{"formula": "(0 1 0)-oriented Cd₃Se₂Te surface", "sg": "Cc, monoclinic", "case": "7.6 Å film", "xc": "HISS", "computed bandgap energy [eV]": 2.43}
{"formula": "sanguite (Cl₃CuK)", "sg": "P2₁/c, monoclinic", "xc": "HSE06 hybrid DFT", "remark": "not the ground state", "computed bandgap energy [eV]": 2.72}
{"formula": "Cu2SiSe3", "sg": "Cmc21", "xc": "r2SCAN meta-GGA", "computed bandgap energy [eV]": 0.92}
{"formula": "(1 1 0)-oriented F₆Fr₃Ir surface", "sg": "Fm3̄m, cubic", "case": "13.6 Å film", "xc": "HSE06 hybrid DFT", "remark": "doubtful: the cells may differ in a second way, such as a distortion that only some of them made, so their differences needn't come from the stated change", "computed bandgap energy [eV]": 2.99}